Relaxed structures from a DFT study of N on O's site near the interface of amorphous HfO2 on amorphous InGaZn4O7

They can include metastable forms and reference structures, such as a clean host or a free molecule. Learned potentials proposed many of the starting structures, and made any amorphous part.

A periodic cell (Ga11Hf40In11NO156Zn44, charge +4, net moment 1 μB), relaxed in r2SCAN:
263
Lattice="11 0 0 0 11 0 0 0 26.5684" pbc="T T T"
O 4.345 8.424 0.236
In 2.067 2.537 0.603
O 2.901 6.207 0.572
O 0.142 7.182 0.655
O 9.587 9.399 0.859
Zn 0.059 10.665 0.917
Zn 5.452 1.699 1.072
O 6.59 8.947 1.222
O 1.795 9.908 1.241
Zn 7.371 7.144 1.289
Zn 2.502 8.135 1.253
O 4.886 10.891 1.441
Ga 10.184 3.97 1.455
O 1.076 4.408 1.474
O 6.167 5.568 1.502
In 7.917 10.482 1.567
O 8.866 1.436 1.752
N 10.097 1.11 1.993
O 10.896 2.24 1.976
Zn 4.373 6.064 2.01
Zn 3.115 10.966 2.201
Zn 10.252 7.951 2.272
Zn 5.039 9.106 2.44
O 2.633 1.839 2.472
O 5.525 2.954 2.484
O 8.913 4.406 2.617
Zn 6.951 4.197 2.761
O 8.452 7.399 2.915
O 3.777 7.734 2.883
Zn 1.58 5.231 3.2
O 3.588 5.314 3.65
Zn 0.968 1.989 3.697
O 0.248 6.595 3.682
O 7.622 10.523 3.654
In 3.81 3.149 3.758
O 10.355 9.237 3.915
O 4.186 10.396 3.917
In 9.015 5.805 4.203
Zn 5.904 0.257 4.336
Zn 9.547 0.028 4.382
O 1.75 3.613 4.371
Zn 8.278 8.75 4.536
O 7.119 4.755 4.646
Ga 3.514 7.003 4.742
Ga 0.474 8.058 4.83
O 10.268 1.731 4.912
O 1.705 0.596 5.029
O 2.26 8.488 5.027
O 4.99 1.993 5.101
Ga 2.894 10.205 5.206
Zn 6.346 3.288 5.588
O 8.162 7.201 5.733
O 5.059 7.423 5.675
Zn 1.052 4.637 5.898
O 10.039 4.985 5.867
Zn 9.472 3.162 6.132
Zn 6.471 6.083 6.066
O 8.865 10.263 6.091
O 2.408 6.037 6.219
Ga 0.564 1.336 6.261
O 6.163 10.752 6.284
O 0.018 7.832 6.596
Zn 5.675 8.9 6.743
Zn 4.715 1.037 6.804
O 7.772 2.375 6.765
O 5.387 4.515 6.917
O 3.533 10.451 6.942
Ga 7.768 0.451 6.964
O 0.524 3.025 6.982
Zn 10.174 9.494 7.323
In 9.422 6.547 7.376
Zn 3.743 5.318 7.518
O 10.963 0.267 7.589
Zn 1.714 7.334 7.732
O 7.69 5.455 8.053
O 6.298 8.305 8.448
O 5.148 1.954 8.45
In 6.568 3.634 8.489
Ga 2.705 10.334 8.6
Zn 0.712 3.928 8.724
O 10.917 5.73 8.7
O 1.446 9.039 8.736
O 7.691 0.263 8.774
O 3.447 6.892 8.778
O 9.36 8.387 8.76
O 2.663 4.206 8.942
Ga 0.267 1.018 9.248
O 2.126 0.977 9.217
Zn 3.401 2.48 9.303
Zn 5.758 0.532 9.638
In 6.833 6.455 9.672
Zn 4.616 8.258 9.693
O 4.2 10.202 9.749
O 10.717 2.649 9.79
In 7.705 9.357 9.878
O 5.391 4.907 10.08
In 10.91 8.974 10.239
O 7.397 3.123 10.442
O 10.274 10.962 10.354
Zn 8.309 1.356 10.475
In 3.339 5.588 10.487
Ga 10.428 5.956 10.466
O 8.58 6.126 10.881
O 0.626 7.218 11.047
O 6.3 8.025 10.954
O 6.918 0.043 11.125
O 4.113 2.094 11.095
Zn 5.642 3.386 11.458
O 9.053 8.95 11.517
Zn 8.564 4.279 11.633
O 3.812 7.375 11.593
In 3.564 0.005 11.687
Zn 10.868 2.623 11.743
O 10.601 4.582 11.701
O 1.729 10.005 11.91
Zn 2.094 8.119 12.127
O 2.522 4.726 12.222
O 9.174 1.623 12.302
Zn 9.633 10.687 12.257
Zn 2.828 2.723 12.475
Zn 8.407 7.43 12.545
Ga 5.265 7.984 12.634
O 4.911 9.793 12.742
O 1.108 1.891 12.987
Zn 6.577 10.807 13.018
Zn 0.69 5.466 13.104
O 5.246 4.002 13.274
O 6.652 7.01 13.419
O 3.826 0.977 13.557
O 8.307 4.117 13.554
O 1.54 7.163 13.708
Zn 1.177 10.908 13.728
O 6.656 1.623 13.868
Ga 8.382 2.293 13.897
Zn 3.589 4.996 13.886
O 9.629 6.678 13.908
O 10.341 9.985 13.9
Zn 6.625 5.101 13.977
Zn 10.846 8.121 14.328
O 7.319 9.553 14.316
O 3.035 3.174 14.483
O 0.024 4.303 14.647
O 4.607 8.09 14.673
Zn 4.202 10.253 14.681
Hf 4.916 2.225 14.773
O 2.309 9.731 14.914
Hf 1.189 2.699 15.033
O 9.413 1.53 15.217
Hf 9.366 5.259 15.369
Hf 2.648 7.697 15.407
Hf 8.877 10.33 15.41
Hf 6.634 7.842 15.526
O 1.069 0.851 15.622
O 3.132 5.743 15.6
O 7.355 5.901 15.642
O 4.864 0.661 16.087
O 0.711 7.863 16.141
O 5.146 3.755 16.174
O 8.221 3.751 16.234
O 8.557 8.353 16.195
O 7.64 0.42 16.612
O 10.382 9.97 16.642
O 1.87 3.327 16.844
Hf 1.431 10.258 16.887
O 5.939 9.086 16.996
O 5.48 6.525 17.07
Hf 8.796 2.076 17.25
O 9.873 6.003 17.181
O 2.997 8.713 17.189
Hf 3.452 4.605 17.282
Hf 6.662 4.717 17.418
Hf 10.189 8.026 17.492
Hf 5.94 0.037 17.709
O 10.27 3.465 18.01
O 2.034 0.688 18.099
Hf 4.576 7.907 18.18
O 10.197 0.984 18.321
O 7.348 2.889 18.422
Hf 0.965 2.274 18.511
O 3.064 6.225 18.512
O 5 4.279 18.643
O 0.504 9.301 18.634
O 7.769 5.865 18.858
O 8.87 8.646 19.044
O 4.816 9.84 18.995
O 7.556 0.308 19.106
O 2.473 3.713 19.184
Hf 9.698 5.073 19.192
O 5.121 1.463 19.259
O 0.31 6.769 19.413
Hf 9.401 10.642 19.648
O 5.649 7.391 19.889
Hf 4.246 3.144 20.143
Hf 1.873 5.569 20.141
Hf 7.723 7.52 20.264
Hf 7.309 2.025 20.388
O 0.194 4.35 20.431
Hf 1.093 8.692 20.406
O 0.705 1.75 20.465
O 8.759 3.658 20.509
Hf 4.426 10.919 20.594
O 2.468 10.208 20.653
O 9.082 1.19 20.951
O 2.663 7.436 21.015
O 9.088 6.326 21.066
O 10.928 10.239 21.086
O 5.932 3.389 21.22
O 3.426 1.565 21.369
O 3.409 4.745 21.381
O 8.424 9.541 21.438
O 6.253 0.49 21.457
Hf 10.266 2.804 21.526
Hf 4.733 7.358 21.734
Hf 1.611 0.629 21.887
O 4.832 9.413 21.909
O 0.026 7.947 22.179
O 6.805 7.888 22.191
O 1.182 5.733 22.385
O 1.328 2.867 22.673
O 5.683 5.843 22.711
Hf 6.714 9.969 22.665
Hf 10.027 6.056 22.81
O 7.672 2.461 22.947
Hf 9.97 9.771 22.894
O 10.768 0.867 23.031
Hf 6.318 3.994 23.127
O 1.632 9.688 23.147
Hf 2.548 4.317 23.154
O 10.224 3.924 23.34
Hf 1.712 7.567 23.403
O 3.754 7.57 23.498
O 4.365 3.359 23.652
O 8.093 5.306 23.652
O 9.024 7.859 23.743
O 8.316 10.674 23.819
O 2.265 1.032 23.961
Hf 7.087 7.043 24.141
O 5.785 0.52 24.2
Hf 0.292 2.22 24.464
Hf 4.115 1.539 24.573
O 2.476 5.762 24.632
O 0.051 6.615 24.633
O 6.18 8.858 24.571
Hf 7.713 1.398 24.671
O 10.705 9.639 24.91
Zn 8.915 4.078 24.967
Hf 1.777 10.259 25.108
O 6.807 3.329 25.23
O 9.462 2.125 25.308
O 5.642 6.039 25.307
O 1.546 3.59 25.387
O 2.077 8.256 25.352
Hf 3.932 7.036 25.466
O 3.712 10.688 25.527
Hf 9.883 8 25.775
O 8.101 7.136 26.041
O 0.911 0.946 26.146
Hf 5.495 9.981 26.13
Hf 1.061 5.59 26.212
O 4.05 2.359 26.378
O 10.113 4.664 26.352
O 6.943 0.551 26.536
Zn 6.162 4.572 26.462

A periodic cell (Ga11Hf40In11NO156Zn44, charge +5), relaxed in HSE06:
263
Lattice="11 0 0 0 11 0 0 0 26.5684" pbc="T T T"
O 6.998 0.52 0.016
O 4.329 8.44 0.218
O 2.919 6.196 0.531
In 2.103 2.557 0.562
O 0.163 7.188 0.656
Zn 0.07 10.616 0.811
O 9.588 9.408 0.896
Zn 5.464 1.688 1.064
Zn 2.482 8.129 1.221
O 6.549 8.904 1.238
O 1.785 9.908 1.248
Zn 7.367 7.122 1.29
Ga 10.176 4.217 1.434
O 4.881 10.89 1.425
O 1.065 4.429 1.453
O 6.151 5.561 1.497
In 7.891 10.387 1.586
N 10.023 1.3 1.764
O 8.835 1.499 1.77
O 10.764 2.312 1.834
Zn 4.355 6.07 1.997
Zn 3.113 10.973 2.179
Zn 10.257 7.936 2.294
O 2.557 1.839 2.449
Zn 4.993 9.089 2.434
O 5.493 2.942 2.476
O 8.893 4.429 2.619
Zn 6.89 4.223 2.778
O 8.45 7.395 2.93
O 3.728 7.72 2.871
Zn 1.594 5.231 3.188
O 3.591 5.3 3.638
O 7.644 10.562 3.633
O 0.247 6.577 3.679
Zn 1.043 1.931 3.756
In 3.808 3.149 3.759
O 10.366 9.22 3.935
O 4.187 10.388 3.899
In 8.97 5.793 4.23
Zn 5.9 0.264 4.343
O 1.756 3.608 4.351
Zn 9.534 10.965 4.466
O 7.083 4.745 4.644
Zn 8.271 8.718 4.57
Ga 3.498 6.986 4.74
O 10.357 1.651 4.824
Ga 0.469 8.024 4.841
O 2.248 8.472 5.025
O 4.971 2.01 5.099
O 1.824 0.614 5.151
Ga 2.937 10.156 5.219
Zn 6.358 3.274 5.636
O 8.146 7.154 5.747
O 5.031 7.441 5.66
O 10.016 4.962 5.849
Zn 1.03 4.632 5.874
Zn 6.423 6.095 6.049
Zn 9.503 3.121 6.142
O 8.797 10.179 6.094
O 2.396 6.021 6.202
Ga 0.584 1.307 6.295
O 6.159 10.764 6.27
O 10.99 7.794 6.595
O 7.811 2.32 6.698
Zn 4.707 1.026 6.793
Zn 5.526 8.938 6.807
O 5.381 4.529 6.933
O 3.638 10.302 6.949
Ga 7.758 0.425 6.976
O 0.474 3.015 6.952
Zn 10.143 9.456 7.321
In 9.395 6.506 7.385
Zn 3.714 5.317 7.532
O 10.784 0.298 7.556
Zn 1.691 7.324 7.738
O 7.678 5.441 8.106
O 5.141 1.963 8.434
In 6.5 3.679 8.539
O 6.24 8.313 8.479
Ga 2.71 10.303 8.577
Zn 0.704 3.914 8.715
O 10.884 5.707 8.704
O 1.393 9.066 8.685
O 7.675 0.248 8.785
O 3.401 6.891 8.794
O 9.31 8.359 8.752
O 2.093 0.998 8.926
O 2.653 4.204 8.947
Ga 0.248 0.99 9.208
Zn 3.368 2.457 9.283
Zn 5.723 0.53 9.623
In 6.831 6.469 9.696
Zn 4.59 8.254 9.743
O 10.766 2.619 9.794
O 4.154 10.213 9.771
In 7.663 9.358 9.889
O 5.37 4.927 10.089
In 10.852 8.934 10.19
O 10.352 10.925 10.364
Zn 8.235 1.365 10.506
O 7.354 3.135 10.453
In 3.32 5.589 10.493
Ga 10.418 5.946 10.472
O 8.576 6.125 10.891
O 0.611 7.228 11.019
O 6.299 8.017 10.977
O 6.868 0.042 11.121
O 4.063 2.074 11.077
Zn 5.597 3.382 11.47
O 9.029 8.961 11.495
Zn 8.561 4.284 11.64
O 3.807 7.385 11.589
Zn 10.869 2.608 11.741
O 10.601 4.575 11.695
In 3.597 10.995 11.735
O 1.775 10.033 11.953
Zn 2.076 8.134 12.119
O 2.532 4.732 12.226
Zn 9.675 10.677 12.239
O 9.165 1.612 12.282
Zn 2.825 2.726 12.497
Zn 8.402 7.441 12.55
Ga 5.253 7.977 12.66
O 4.921 9.784 12.777
O 1.106 1.909 13.009
Zn 6.577 10.809 13.031
Zn 0.68 5.465 13.115
O 5.248 4.003 13.285
O 6.648 7.011 13.433
O 3.859 0.993 13.566
O 8.312 4.11 13.558
O 1.542 7.174 13.706
Zn 1.185 10.912 13.751
O 6.664 1.626 13.871
Ga 8.386 2.288 13.884
Zn 3.587 4.993 13.903
O 9.632 6.679 13.91
O 10.342 9.987 13.901
Zn 6.639 5.1 13.984
Zn 10.847 8.121 14.335
O 7.333 9.555 14.324
O 3.046 3.172 14.501
O 0.028 4.308 14.662
O 4.605 8.073 14.68
Zn 4.21 10.262 14.716
Hf 4.932 2.235 14.783
O 2.322 9.745 14.95
Hf 1.197 2.707 15.045
O 9.4 1.53 15.21
Hf 9.372 5.267 15.38
Hf 2.643 7.702 15.413
Hf 8.884 10.334 15.416
Hf 6.642 7.845 15.528
O 1.063 0.864 15.639
O 3.126 5.751 15.617
O 7.366 5.906 15.65
O 4.888 0.674 16.098
O 0.712 7.874 16.145
O 5.157 3.772 16.18
O 8.229 3.765 16.242
O 8.566 8.358 16.199
O 7.662 0.417 16.636
O 10.388 9.975 16.646
O 1.878 3.336 16.855
Hf 1.433 10.265 16.899
O 5.94 9.091 16.992
O 5.497 6.528 17.079
Hf 8.813 2.085 17.239
O 9.882 6.014 17.194
O 2.999 8.703 17.202
Hf 3.46 4.611 17.29
Hf 6.666 4.718 17.414
Hf 10.19 8.04 17.491
Hf 5.958 0.037 17.717
O 10.282 3.467 17.996
O 2.037 0.694 18.107
Hf 4.591 7.916 18.175
O 10.196 0.996 18.333
O 7.358 2.875 18.412
Hf 0.974 2.281 18.51
O 3.083 6.225 18.533
O 5.011 4.273 18.645
O 0.499 9.311 18.64
O 7.781 5.866 18.868
O 4.831 9.843 19
O 7.558 0.287 19.131
O 8.879 8.644 19.058
O 2.491 3.712 19.186
Hf 9.708 5.066 19.185
O 5.144 1.462 19.277
O 0.345 6.782 19.433
Hf 9.412 10.646 19.655
O 5.661 7.398 19.894
Hf 4.261 3.144 20.141
Hf 1.887 5.571 20.14
Hf 7.736 7.498 20.248
Hf 7.317 2.018 20.371
O 0.207 4.344 20.409
Hf 1.101 8.691 20.402
O 0.712 1.751 20.467
O 8.77 3.655 20.496
Hf 4.447 10.92 20.6
O 2.489 10.2 20.671
O 9.09 1.198 20.951
O 9.111 6.318 21.058
O 2.662 7.433 21.064
O 10.944 10.24 21.089
O 5.951 3.385 21.224
O 3.439 1.561 21.372
O 3.422 4.737 21.378
O 6.263 0.503 21.483
Hf 10.274 2.807 21.51
O 8.459 9.559 21.466
Hf 4.763 7.374 21.739
Hf 1.62 0.632 21.874
O 4.872 9.419 21.911
O 0.038 7.944 22.174
O 6.835 7.887 22.188
O 1.183 5.717 22.38
O 1.337 2.861 22.674
O 5.693 5.854 22.73
Hf 6.752 9.972 22.662
Hf 10.043 6.062 22.796
Hf 9.999 9.776 22.901
O 10.78 0.864 23.039
O 7.695 2.47 22.98
Hf 6.336 3.998 23.116
Hf 2.566 4.308 23.133
O 1.6 9.688 23.146
O 10.237 3.915 23.336
Hf 1.741 7.556 23.362
O 3.779 7.612 23.496
O 8.11 5.322 23.637
O 4.383 3.358 23.653
O 9.054 7.867 23.757
O 8.341 10.678 23.834
O 2.277 1.031 23.957
Hf 7.109 7.052 24.141
O 5.817 0.525 24.254
Hf 0.298 2.226 24.448
Hf 4.133 1.535 24.557
O 2.511 5.77 24.591
O 0.085 6.638 24.614
O 6.202 8.864 24.571
Hf 7.735 1.398 24.679
Zn 8.918 4.071 24.94
O 10.718 9.669 24.972
Hf 1.799 10.254 25.08
O 6.828 3.333 25.24
O 9.483 2.135 25.341
O 5.666 6.071 25.314
O 2.087 8.251 25.327
O 1.542 3.611 25.387
Hf 3.95 7.055 25.441
O 3.727 10.692 25.506
Hf 9.905 7.989 25.765
O 8.121 7.156 26.051
Hf 5.502 9.981 26.127
O 0.934 0.966 26.154
Hf 1.098 5.614 26.163
O 10.111 4.753 26.303
O 4.062 2.358 26.364
Zn 6.144 4.585 26.44

A periodic cell (Ga11Hf40In11NO156Zn44, charge +4, net moment 1 μB), relaxed in HSE06:
263
Lattice="11 0 0 0 11 0 0 0 26.5684" pbc="T T T"
O 4.406 8.389 0.15
In 2.196 2.486 0.492
O 2.848 6.196 0.608
O 0.05 7.091 0.627
O 9.674 9.479 0.916
Zn 5.527 1.635 1.04
O 6.754 8.929 0.959
Zn 0.17 10.672 1.031
Zn 7.409 7.092 1.194
O 1.897 9.868 1.23
Zn 2.779 8.188 1.35
Ga 10.123 3.814 1.427
O 6.204 5.548 1.427
O 1.003 4.119 1.477
O 4.998 10.812 1.482
In 7.959 10.481 1.585
Zn 4.439 6.053 1.95
N 9.824 1.847 2.112
Zn 10.219 7.861 2.219
Zn 3.228 10.89 2.207
O 8.628 1.457 2.293
O 5.529 3.022 2.326
O 2.751 1.835 2.372
Zn 5.486 9.099 2.533
O 8.926 4.381 2.609
O 10.738 0.977 2.703
Zn 6.97 4.215 2.728
O 8.438 7.32 2.847
O 4.135 7.778 2.853
Zn 1.559 5.064 3.134
O 3.522 5.314 3.526
O 7.043 10.055 3.508
Zn 1.297 1.796 3.66
In 3.922 3.191 3.665
O 0.203 6.353 3.7
O 10.346 8.994 3.897
O 3.897 10.673 4.061
In 9.009 5.772 4.204
Zn 5.738 0.224 4.421
O 1.82 3.461 4.403
Zn 8.222 8.727 4.424
Zn 10.324 10.785 4.544
O 7.096 4.854 4.595
Ga 3.591 6.986 4.646
O 2.21 8.372 4.574
Ga 0.482 7.814 4.808
O 5.126 2.128 5.003
O 1.206 0.345 5.069
Ga 2.726 10.02 5.248
Zn 6.461 3.395 5.623
O 5.081 7.419 5.634
O 8.26 7.251 5.696
Zn 1.061 4.704 5.831
O 10.049 5.055 5.923
O 9.008 10.555 5.926
O 2.442 6.084 6.099
Zn 6.52 6.172 6.114
O 6.049 10.873 6.367
O 0.143 7.954 6.6
Ga 1.173 1.401 6.657
O 7.862 2.442 6.743
Zn 9.507 3.379 6.67
Zn 4.706 1.357 6.758
Zn 5.333 8.952 6.837
Ga 7.752 0.517 6.899
O 0.462 3.068 6.895
O 5.369 4.55 6.909
O 3.303 9.476 6.922
O 2.862 1.088 7.271
Zn 10.251 9.653 7.332
In 9.454 6.689 7.384
Zn 3.703 5.373 7.47
Zn 2.009 7.758 7.606
O 0.032 0.426 7.692
O 7.636 5.562 8.001
O 6.278 8.355 8.426
O 5.218 2.073 8.501
Ga 2.708 10.527 8.496
In 6.469 3.779 8.564
O 7.715 0.283 8.702
O 10.664 5.605 8.731
O 9.376 8.499 8.686
Zn 0.706 3.972 8.766
O 3.455 6.935 8.751
O 1.404 9.245 8.811
O 2.643 4.216 8.909
Zn 3.351 2.437 9.272
Ga 0.273 0.998 9.442
Zn 5.776 0.564 9.579
In 6.789 6.554 9.646
O 4.206 10.3 9.636
Zn 4.578 8.354 9.7
O 2.089 0.899 9.764
O 10.706 2.674 9.798
In 7.703 9.412 9.832
O 5.37 5.002 10.09
In 10.901 9.019 10.266
Zn 8.289 1.414 10.438
O 7.364 3.184 10.448
In 3.306 5.625 10.449
O 10.127 10.975 10.379
Ga 10.33 5.982 10.48
O 8.487 6.165 10.883
O 6.26 8.105 10.937
O 0.574 7.219 10.992
O 6.936 0.072 11.074
O 4.089 2.185 11.093
Zn 5.593 3.416 11.466
O 3.763 7.413 11.545
O 9.013 8.933 11.476
In 3.385 0.084 11.574
Zn 8.489 4.329 11.652
O 10.517 4.625 11.724
Zn 10.788 2.68 11.777
O 1.621 9.983 11.96
Zn 2.042 8.108 12.114
O 2.479 4.787 12.19
O 9.112 1.663 12.303
Zn 9.503 10.69 12.255
Zn 2.779 2.778 12.453
Zn 8.323 7.458 12.536
Ga 5.198 8.057 12.591
O 4.781 9.857 12.634
Zn 6.447 10.857 12.944
O 1.059 1.945 12.989
Zn 0.637 5.493 13.102
O 5.189 4.049 13.278
O 6.557 7.058 13.405
O 3.752 1.017 13.506
O 8.241 4.149 13.573
O 1.47 7.192 13.713
Zn 1.088 10.933 13.726
O 6.575 1.658 13.825
Ga 8.299 2.32 13.876
Zn 3.53 5.036 13.878
O 9.554 6.711 13.909
O 10.24 10.018 13.895
Zn 6.563 5.144 13.98
Zn 10.775 8.157 14.307
O 7.216 9.61 14.278
O 2.979 3.216 14.473
O 4.518 8.153 14.63
Zn 4.103 10.305 14.606
Hf 4.842 2.248 14.744
O 10.97 4.333 14.654
O 2.232 9.776 14.941
Hf 1.138 2.732 15.024
O 9.307 1.558 15.205
Hf 9.304 5.288 15.363
Hf 2.581 7.74 15.407
Hf 8.773 10.372 15.384
Hf 6.549 7.878 15.489
O 0.971 0.891 15.618
O 3.074 5.787 15.604
O 7.3 5.941 15.634
O 4.805 0.694 16.061
O 0.637 7.951 16.129
O 5.096 3.776 16.166
O 8.469 8.396 16.152
O 8.171 3.793 16.255
O 7.563 0.46 16.606
O 10.27 10.024 16.636
O 1.835 3.345 16.838
Hf 1.329 10.281 16.869
O 5.857 9.11 16.959
O 5.426 6.542 17.052
Hf 8.75 2.097 17.24
O 9.826 6.048 17.176
O 2.918 8.709 17.207
Hf 3.413 4.622 17.269
Hf 6.61 4.729 17.406
Hf 10.081 8.078 17.444
Hf 5.875 0.058 17.685
O 10.24 3.488 17.981
O 1.972 0.693 18.076
Hf 4.526 7.922 18.163
O 10.151 1.025 18.323
O 7.303 2.891 18.416
Hf 0.928 2.287 18.497
O 3.041 6.225 18.525
O 4.959 4.276 18.636
O 0.371 9.337 18.637
O 7.736 5.854 18.857
O 8.791 8.642 19.015
O 4.794 9.836 18.988
O 7.532 0.304 19.09
O 2.451 3.707 19.175
Hf 9.671 5.067 19.182
O 5.068 1.447 19.25
O 0.334 6.785 19.453
Hf 9.387 10.633 19.624
O 5.615 7.388 19.868
Hf 4.22 3.134 20.128
Hf 1.862 5.561 20.147
Hf 7.689 7.49 20.23
Hf 7.298 2.004 20.369
O 0.172 4.343 20.413
Hf 1.062 8.671 20.373
O 0.699 1.742 20.457
O 8.751 3.643 20.489
O 2.451 10.192 20.64
Hf 4.409 10.901 20.593
O 9.074 1.179 20.928
O 9.088 6.324 21.034
O 2.644 7.431 21.04
O 10.921 10.227 21.078
O 5.915 3.366 21.196
O 6.235 0.479 21.447
O 3.426 1.533 21.409
O 3.388 4.715 21.382
O 8.431 9.539 21.423
Hf 10.255 2.786 21.508
Hf 4.728 7.355 21.718
Hf 1.594 0.61 21.878
O 4.83 9.398 21.908
O 0.034 7.943 22.167
O 6.803 7.873 22.151
O 1.171 5.715 22.387
Hf 6.731 9.949 22.633
O 1.326 2.841 22.667
O 5.694 5.832 22.675
Hf 10.025 6.056 22.776
O 7.672 2.448 22.916
Hf 9.97 9.763 22.876
O 10.756 0.864 23.015
Hf 6.318 3.981 23.085
Hf 2.533 4.293 23.155
O 1.646 9.684 23.157
O 10.23 3.891 23.339
Hf 1.72 7.562 23.375
O 3.756 7.519 23.492
O 4.366 3.343 23.64
O 8.107 5.302 23.59
O 9.036 7.854 23.708
O 8.323 10.662 23.793
O 2.221 1.016 23.999
Hf 7.084 7.022 24.102
O 5.813 0.487 24.211
Hf 4.125 1.488 24.5
Hf 0.284 2.204 24.451
O 6.23 8.855 24.513
Hf 7.727 1.386 24.639
O 2.431 5.739 24.639
O 0.033 6.59 24.633
Zn 8.902 4.065 24.924
O 10.714 9.637 24.898
Hf 1.789 10.23 25.128
O 6.848 3.329 25.179
O 9.465 2.086 25.31
O 5.624 6.025 25.261
O 2.078 8.235 25.321
O 1.572 3.565 25.353
Hf 3.893 6.989 25.452
O 3.731 10.681 25.519
Hf 9.892 7.994 25.735
O 8.15 7.059 25.961
Hf 5.557 9.952 26.092
O 0.911 0.953 26.233
Hf 1.011 5.545 26.207
O 4.141 2.319 26.302
O 10.117 4.555 26.345
Zn 6.127 4.537 26.401
O 7.016 0.569 26.549
